At the PBE level, ZnSiS3 [R3c] shows an energy of formation of -0.40 eV per atom. At the PBE level, corundum-type In2O3 shows an energy of formation of -1.56 eV per atom. In experiments on In2O3 (R-3c), the formation enthalpy is -925.92 kJ/mol (α, 298 K). According to optB88-vdW, CuInNCl [R3m] has an energy of formation of -0.16 eV per atom. At the PET-OMat-S (machine-learned potential) level, CoCu3 [Cmmm] shows an energy of formation of 0.11 eV per atom. According to PET-OMAD-S (machine-learned potential), HfN [P63/mmc] (started as P63/mmc) has an energy of formation of -1.91 eV per atom. In the lab, HfN (cubic, Fm-3m) shows a formation enthalpy of -88.24 kcal/mol. According to PBE, MnFePd6 [Fm-3m] has an energy of formation of -0.17 eV per atom. According to r2SCAN, MgCd4ZnS6 [P3m1] has an energy of formation of -0.95 eV per atom. At the MACE-MPA-0 (machine-learned potential) level, BaSrNbO4 [I4mm] shows an energy of formation of -2.85 eV per atom. According to PBE+D3(BJ), orthorhombic NaBF4 (remark: doubtful: the cell isn't fully relaxed) has an energy of formation of -2.94 eV per atom. In the lab, NaBF4 (Cmcm) shows a formation enthalpy of -1844.7 kJ/mol, or -3.1865 eV/atom (298 K). At the PBE level, GaAl2BN4 [Cm] shows an energy of formation of -0.89 eV per atom. According to PBE+U, Na2VGe3O9 [P63/m] has an energy of formation of -2.16 eV per atom. At the PBE level, CoAg [Pm-3m] shows an energy of formation of 0.55 eV per atom. According to PBEsol, Y3ScO6 [Cmc2_1] has an energy of formation of -3.64 eV per atom. According to rSCAN, Pb2SnTiS6 [Amm2] (remark: doubtful: it includes the strain energy of another functional's geometry) has an energy of formation of -0.72 eV per atom. According to r2SCAN, Mg3GaAs [Pm-3m] has an energy of formation of 0.03 eV per atom. At the PET-OMat-S (machine-learned potential) level, Ta2VC3 [C2/c] shows an energy of formation of -0.56 eV per atom. At the PBEsol level, Hf2TiO6 [Immm] shows an energy of formation of -3.36 eV per atom. At the PBE level, Pb2ZrSiO6 [Amm2] shows an energy of formation of -2.26 eV per atom. According to r²SCAN+D3(BJ), BiSbCl [Cm] (remark: doubtful: it includes the strain energy of another functional's geometry) has an energy of formation of -0.42 eV per atom. According to PBE, WPd [P4/mmm] has an energy of formation of 0.11 eV per atom. At the PET-OMat-S (machine-learned potential) level, CaHfNi4Si4 [C2/m] shows an energy of formation of -0.68 eV per atom. According to r2SCAN, SbNbO4 [Cmmm] (remark: doubtful: it includes the strain energy of another functional's geometry) has an energy of formation of -2.04 eV per atom. At the r²SCAN+D3(BJ) level, Mo4S4SeTe3 [Pm] shows an energy of formation of -0.72 eV per atom. At the optB86b-vdW level, Si3CO8 [C2/m] (remark: doubtful: it includes the strain energy of another functional's geometry) shows an energy of formation of -1.96 eV per atom.